Computed values

## gaseous RuCp, name: (cyclopentadienyl)ruthenium
r²SCAN-D4//ωB97X-D3(BJ) results
remark: not checked against measurements
IP_ad: 5.74 eV
vertical electron affinity (VEA): 0.61 eV

## clean Ru(0001), reaction HfCp(NMe2)3 → Hf(C5H5)(NMe2)2* + NMe2* (HfCp(NMe2)3 = (cyclopentadienyl)tris(dimethylamido)hafnium) at a full inhibitor layer of butylphosphonic acid (bound by BuPO3H2 → PC4H10O3* + ½ H2; 5.7 per nm²), less one molecule per cell,, cell footprint 1.57 nm², gas pressure set to 10 Pa
transition-state theory on optB88-vdW//r²SCAN+rVV10 results
remark: not checked against measurements; a surface atom is drawn up, over an unknown barrier; from a constrained structure, not a true saddle; its electronic state is in doubt; the reference layer relaxed to a lower form; with estimated vibrations
log10 of the rate constant from the adsorbed state in s⁻¹ at 250 °C: -62.5

## wurtzite ZnO with 4.17% Be on the cation sublattice, fully relaxed, single Zn46Be2O48 SQS
HSE06 on r²SCAN+rVV10 geometries results
remark: this method missed its lab check
theoretical energy band gap (counting any defect levels): 2.69 eV

## the aqueous cleavage of the Si-N bond of SiF3-N(SiH3)2 (a cluster model of silicon nitride) by water, 3 further explicit waters, in pure water, associative path
ωB97M-V/SMD//B3LYP-D4 results
remark: this method missed its lab check; ωB97M-V's Si-N barriers are far below those from measured etch rates
Gibbs free energy barrier at 25 °C (largest rise from the reactants or any preceding minimum): 31.1 kJ/mol
log10(k_Eyring/s⁻¹) per bond at 25 °C in pure water: 7.3

## perovskite-type LaAlO3, (001) film at +2% biaxial strain, space group Imma, pseudocubic axes a ≤ b, single domain at 0 K and fixed strain
PBEsol results
remark: not checked against measurements
average static dielectric constant: 30.1
out-of-plane static κ: 24.7
static k-value in the a direction: 32.8
b-axis static dielectric constant: 32.8
ε_c(0): 24.7

## aminated m-HfO2(001) surface with bridging NH2 and bridging OH coverages of 3.8 and 3.8 nm⁻², respectively, N atom (in C6H18HfN3; bonded to 2 C and Hf, and to Hf of the surface) of the adsorbed product of the step N-H* + Hf(NMe2)4 → N-Hf(NMe2)3* + HNMe2, areal coverage of 0.95 per square nanometer
PBEsol ΔSCF on r²SCAN+rVV10 geometries results
remark: not checked against measurements; the surface is metastable, as it has a lower form; the product may have lower forms
N 1s XPS chemical shift vs. N bonded to 2 C and one Hf in gaseous tetrakis(dimethylamido)hafnium: -0.78 eV

## an As vacancy near the interface of Al2O3 on cation-terminated In0.5Ga0.5As(001), 7.9 Å into the In0.5Ga0.5As from interface 2, the lower cation-terminated (001) face of In0.5Ga0.5As against Al2O3, at a site bonded to 2 Ga + 2 In
HISS results
remark: one site in one model; the defect moves or rebonds away from this site; includes a wider rearrangement of the stack; not converged with the cell's size; the same calculation in HSE06 missed its lab check
U_eff = E(q+1) + E(q−1) − 2E(q) at q = -2: -0.21 eV

## amorphous gallium-zinc oxide (1:2 Ga:Zn), O atom (neighbours Ga at 1.83 Å (which has 3 O), Zn at 1.92 Å (4 O), Zn at 1.97 Å (4 O); 3.63 Å from the defect) at an O vacancy holding one H (charge 0; as H on metal; the missing O was bonded to 1 Ga and 3 Zn; nearest metals Ga at 2.0 Å, Zn at 2.0 Å, Zn at 2.3 Å, Zn at 2.6 Å and Ga at 3.5 Å)
HSE06 on r²SCAN geometries results
remark: not checked against measurements; a learned potential made the glass; this form is never the stable one in HSE06
¹⁷O isotropic hyperfine coupling constant: -75.0 MHz
principal ¹⁷O hyperfine coupling constant of smallest magnitude: -61.0 MHz
principal value of A(¹⁷O) with the second-largest magnitude: -62.0 MHz
principal ¹⁷O HFCC (largest in magnitude): -101 MHz

## amorphous phase of InGaZnO4 (3 K/ps quench), O atom (bonded to 3 In and 1 Ga; 3.35 Å from the defect) at an O vacancy (charge +2; the missing O was bonded to 3 In; nearest metals In at 2.3 Å, In at 2.6 Å, In at 2.7 Å, Ga at 2.8 Å and Ga at 3.1 Å)
r2SCAN results
remark: such values missed their lab check; a learned potential made the glass
nuclear quadrupole coupling constant C_Q of ¹⁷O: 4.05 MHz
quadrupole asymmetry parameter η: 0.37

## the reaction RhO(CH2CHCH2)* → RhO* + CH2CHCH2* on Rh(211)
optB88-vdW//rev-vdW-DF2 results
remark: this method puts whole depositions too far uphill
Δ_rE for separately adsorbed species: -0.51 eV

## ligand-elimination step IrF* + H* → Ir* + HF* on Ir(111)
harmonic transition-state theory on optB88-vdW//rev-vdW-DF2 results
remark: the same calculation in rev-vdW-DF2 missed its lab check on barriers; the saddle is only one stage's, and another may be higher; DFT didn't follow the whole path
log10 k_fwd (s⁻¹ per site, unit coverages) at 200 °C: -2.6
log10 k_fwd (s⁻¹ per site, unit coverages) at 300 °C: 0.1
log10 k_fwd (s⁻¹ per site, unit coverages) at 400 °C: 2.0
log10 of the reverse reaction rate per site in s⁻¹ at unit coverages and 300 °C: 11.6

## Si22C22O33H66 supercell representing low-k OSG (SiCOH) with one terminal methyl per Si, one HCl molecule, bottleneck of one cell, d(center–nearest atom) = 1.46 Å in the unperturbed host, guest–host d_min = 2.29 Å for H···H
PBE0-D3(BJ) on r²SCAN+rVV10 geometries results
remark: not checked against measurements; the glass is a bond-switching model; the top is approximate, as no saddle converged
E_TS − E_gas for permeation (TS: highest point of the easiest path through the glass, gas: free-gas reference state): 0.06 eV
migration barrier from the lowest-energy site to the highest saddle point on the most favorable path through the glass: 0.46 eV

## amorphous InGaZnO_x (In/Ga/Zn molar ratio 4/2/3), Ga atom (bonded to 5 O; 3.67 Å from the defect) at an O vacancy (charge +2; the missing O was bonded to 2 In and 2 Zn; nearest metals Zn at 2.3 Å, In at 2.5 Å, Zn at 2.6 Å, In at 3.1 Å and In at 3.3 Å)
r2SCAN results
remark: not checked against measurements; a learned potential made the glass; without the cell's charged background, about 0.2 eV higher per unit of positive charge; with the core hole its sign may differ
initial-state contribution to the Ga 1s binding energy shift from the average over Ga atoms in the defect-free film: 0.16 eV
ΔE_B(Ga 1s, initial state) with respect to the same site in the defect-free cell: 0.15 eV

## face-centered cubic Ag, point defect Si_Ag
RPBE results
remark: the same calculation in PBEsol missed its lab check
elastic dipole P, with P_ij = P δ_ij (positive for expansion of the host): -2.1 eV

## free-standing rutile (P42/mnm) TiO2(001) slab with 10 cation layers, 2×2 surface unit cell, area 84 Å², NH3 adsorbed on both sides, 2 on each
r²SCAN+rVV10 results
remark: not checked against measurements
mean interplanar spacing of cation planes 1 and 2 over both film surfaces, indexed from each surface inwards: 1.003 Å
mean interplanar spacing of cation planes 2 and 3 over both film surfaces, indexed from each surface inwards: 1.877 Å
mean interplanar spacing of cation planes 3 and 4 over both film surfaces, indexed from each surface inwards: 1.192 Å
mean interplanar spacing of cation planes 4 and 5 over both film surfaces, indexed from each surface inwards: 1.747 Å
mean interplanar spacing of cation planes 5 and 6 over both film surfaces, indexed from each surface inwards: 1.237 Å

## ionizing electron–TeH(CF3) collision producing TeH + CF3⁺ + 2e in the gas phase
r²SCAN-D4//ωB97X-D3(BJ) results
remark: not checked against measurements
thermochemical threshold at 0 K: 11.14 eV